HSE run on germanium nitride [P31c] finished: E_form = -0.1 eV atom⁻¹; vs measured: Ge3N4 (phase not stated): formation enthalpy = -15.7 kcal/mol (298 K)
the study of adsorption in HSE06 (starting from r2SCAN's structures) run on AlGaSb₂ [R3m], (11-20) slab, slab: large finished: NH₃ adsorption energy (HSE06) = -1.39 eV
r²SCAN run on Zr₄SiC₃ [P6₃/mmc], point defect Sᵢ (remark: with one Si atom pushed out of its site) finished: relaxation volume of one S interstitial = 4.8 Å^3
r²SCAN run on MnRhSi [Pnma] finished: average volume per atom = 14 Å3/atom